crystal; case; functional; remark; isotropic part of the ²⁵Mg hyperfine tensor [MHz]; anisotropic ²⁵Mg hyperfine coupling constant b (A∥ = a + 2b) [MHz]
4H-SiC; Mg–S complex (MgSi–SC), 4H polytype, charge +1, spin 1/2, on the quasi-cubic site of C and the quasi-cubic site of Si, about C1 symmetry, nucleus: Mg with 4 C at 2.02 to 2.57 Å and 1 S at 2.36 Å, part of the defect, 2.1 Å from the atom with the most spin; HSE; "rough, as it's sensitive to the k-mesh; the isotropic part lacks core polarization"; 7.09; -3.88
periclase (MgO); N–N complex (NO–NO), charge +1, spin 1/2, about D2h symmetry, nucleus: Mg with 5 O at 2.07 to 2.12 Å and 1 N at 2.25 Å, 2.25 Å from the atom with the most spin, mean of 4 alike; r²SCAN on HSE06 geometries; "this charge is never the stable one; the isotropic part lacks core polarization"; -8.03; -1.20
w-AlN; C–Mg complex (CN–MgAl), charge -1, spin 1/2, about C3v symmetry, nucleus: Mg with 3 N at 2.01 to 2.02 Å and 1 C at 2.16 Å, part of the defect, 2.16 Å from the atom with the most spin; HSE; the isotropic part lacks core polarization; -13.7; -3.74
baddeleyite (ZrO2); Hf–Mg complex (HfZr–MgZr), charge -1, spin 1/2, about C1 symmetry, nucleus: Mg with 6 O at 2.02 to 2.24 Å, part of the defect, 2.18 Å from the atom with the most spin; DD-PBE0 on HSE06 geometries; "this charge is never the stable one; the isotropic part lacks core polarization"; 1.96; -0.25